Calculated properties

1. Cu6Sn (space group R-3m), +0.75% biaxial strain in the (10-10) plane: SOGGA density of states within about 0.2 eV of the Fermi energy 0.294 states/eV per atom, energy relative to the unstrained structure 0.613 meV atom⁻¹, half-trace of the in-plane stress tensor (compression negative) 0.914 GPa
2. Au6PbBi (space group Pmm2): DFT-HSE06 volume 20.9 Å3/atom
3. orthorhombic NbCo6Ti5 (space group Cmmm), external pressure of 2 GPa: DFT-PBEsol spin polarisation near the Fermi level 7.76 %, largest local magnetic moment (spin contribution) 0.763 μ_B
4. monoclinic Li4LuSc3Te8 (space group C2/m): MS1 orientationally averaged effective hole mass (harmonic average) 0.273 m_0
5. monoclinic C6H6Se4 (space group P2_1): HSE06+D3 lattice parameter a 6.556 Å, b-axis length 9.573 Å, c-axis lattice parameter 7.691 Å, crystallographic density Dx 2.768 g/cm³, mean NN distance 1.335 Å, interaxial angle β in the conventional cell 101.7 °
6. rhombohedral Mg3Be2Se4Te (space group R3m): HISS computed band gap 2.42 eV
7. ThCuSbO (space group P4/nmm): MACE-MPA-0 (machine-learned potential) enthalpy of formation -1.78 eV per atom
8. monoclinic CuTiS3 (space group P2_1/m): r²SCAN+rVV10 crystallographic density Dx 3.685 g/cm³, mean NN distance 2.306 Å, lattice parameter a 6.039 Å, b-axis length 3.587 Å, c-axis lattice parameter 8.636 Å, interaxial angle β in the conventional cell 90.61 °